{"compound": "Al2MoO6", "space_group": "P42/mnm", "system": "(100) surface, 6.7 Å film", "method": "HSE06", "calculated smallest direct gap [eV]": 2.017}
{"compound": "SrCaMgAsSb", "space_group": "No. 36", "system": "(100) facet, d_slab = 6.7 Å", "method": "HLE16", "calculated smallest direct gap [eV]": 0.721}
{"compound": "Tl2ZrF6", "space_group": "P-3m1", "method": "HSE06", "calculated smallest direct gap [eV]": 6.370}
{"compound": "SnZnGe2O6", "space_group": "No. 15", "method": "MGGAC", "calculated smallest direct gap [eV]": 2.714}
{"compound": "MgZn2S3", "space_group": "I-4m2", "system": "(100) surface, 5.8 Å film", "method": "AM05", "calculated smallest direct gap [eV]": 2.849}
{"compound": "Rb2TeAt6", "space_group": "No. 87", "method": "HSEsol", "calculated smallest direct gap [eV]": 1.852}
{"compound": "antimony oxysulfide", "space_group": "No. 36", "method": "HSE06", "calculated smallest direct gap [eV]": 1.044, "hole effective mass mh* harmonically averaged over directions [mₑ]": 0.492}
{"compound": "AgBi2S3Cl", "space_group": "P21/m", "system": "(010) surface, 7.9 Å film", "method": "HSE06@PBE", "calculated smallest direct gap [eV]": 1.887}